Within PET-OMat-S (machine-learned potential), RhCuNi<sub>2</sub>Pd<sub>2</sub> (#107) is found to have a polycrystalline transverse sound velocity of 2.541 km/s and a Debye temperature from elastic constants of 359.4 K.